AM05 run on hexagonal W4GeC2As (P-6m2, #187) finished: density of states within about 0.2 eV of the Fermi level = 0.489 states/eV per atom
MS-B86bl run on tetragonal Y2Hg2In (P4/mbm, #127), (100) plane strained biaxially by -3% finished: density of states within about 0.2 eV of the Fermi level = 0.630 states/eV per atom
HSE06+D3(BJ) run on trigonal Hf3SSeTe4 (P3m1, #156) finished: density of states within about 0.2 eV of the Fermi level = 0.089 states/eV per atom
LDA run on NiAu5 (C2/m) finished: density of states within about 0.2 eV of the Fermi level = 0.450 states/eV per atom
OFR2 run on full-Heusler MnCo2Al finished: density of states within about 0.2 eV of the Fermi level = 0.500 states/eV per atom, mean Fermi velocity = 1.784 10⁵ m/s, spin polarisation near the Fermi level = 81.34 %, largest spin moment on one atom = 2.672 μB
LDA run on hexagonal diplatinum silicide finished: density of states within about 0.2 eV of the Fermi level = 0.213 states/eV per atom
r2SCAN run on orthorhombic Mo5CoPd3Pt (Pmm2, #25) finished: density of states within about 0.2 eV of the Fermi level = 0.811 states/eV per atom, spin polarisation near the Fermi level = 8.81 %, largest spin moment on one atom = 1.556 μB
r2SCAN+SOC run on hexagonal Mn4C2PSe (P-6m2, #187) finished: density of states within about 0.2 eV of the Fermi level = 0.439 states/eV per atom, largest spin moment on one atom = 3.060 μB, largest orbital moment on one atom, in size = 0.014 μB